Simulation summary

tetragonal lithium scandate (LiScO$_{2}$) [P4$_{1}$2$_{1}$2, tetragonal] / PBEsol / density 2.723 g/cm³ / avg. NN distance r$_{NN}$ 1.959 angstrom / lattice parameter a 5.575 angstrom / unit-cell edge length c 6.584 angstrom / mean Sc-site bond distance (CN = 4) 1.976 angstrom
orthorhombic NiPtCo$_{2}$ [Pmmm, orthorhombic] / PBE / density 12.58 g/cm³ / avg. NN distance r$_{NN}$ 2.466 angstrom / lattice parameter a 2.613 angstrom / lattice parameter b 3.643 angstrom / unit-cell edge length c 5.153 angstrom / mean Pt-site bond distance (CN = 12) 2.623 angstrom
tetragonal calcium fluoride (CaF$_{2}$) [P4$_{2}$/mnm, tetragonal], P = 2.5 GPa / PBEsol / density 2.838 g/cm³ / avg. NN distance r$_{NN}$ 2.214 angstrom / shortest Ca–X distance (X any atom) 2.214 angstrom [experimental value: CaF2 (cubic, Fm-3m) at ambient pressure: density 3.18 g/cm³ (293 K)]
tetragonal NiTiLa$_{2}$O$_{6}$ [P4/mmm, tetragonal] / PBEsol / density 6.923 g/cm³ / avg. NN distance r$_{NN}$ 2.063 angstrom / lattice parameter a 3.871 angstrom / unit-cell edge length c 7.688 angstrom / mean Ni-site bond distance (CN = 6) 1.936 angstrom
monoclinic NbZrO$_{4}$ [P2$_{1}$/m, monoclinic] / PBEsol / density 6.407 g/cm³ / avg. NN distance r$_{NN}$ 2.043 angstrom / lattice parameter a 6.132 angstrom / lattice parameter b 3.541 angstrom / unit-cell edge length c 6.311 angstrom / cell angle beta (conventional cell) 110.2 degrees
Sr3WO6 [R-3] / r2SCAN / density 5.592 g/cm³ / avg. NN distance r$_{NN}$ 2.100 angstrom / lattice parameter a 9.851 angstrom / unit-cell edge length c 11.51 angstrom / mean Sr-site bond distance (CN = 6) 2.509 angstrom
orthorhombic TaTiZr$_{2}$Si$_{4}$ [Pmm2, orthorhombic] / r2SCAN / density 6.440 g/cm³ / avg. NN distance r$_{NN}$ 2.619 angstrom / lattice parameter a 3.680 angstrom / lattice parameter b 7.516 angstrom / unit-cell edge length c 4.881 angstrom / mean Ta-site bond distance (CN = 6) 2.624 angstrom
monoclinic zinc tungstate (ZnWO$_{4}$) [C2/c, monoclinic] / rVV10 / density 6.994 g/cm³ / avg. NN distance r$_{NN}$ 1.867 angstrom / lattice parameter a 6.541 angstrom / unit-cell edge length c 4.827 angstrom / cell angle beta (conventional cell) 132.1 degrees / shortest W–X distance (X any atom) 1.798 angstrom [experimental value: ZnWO4 (sanmartinite (wolframite type), P2/c): density 7.872 g/cm³ (298 K, X-ray density, X-ray diffraction)]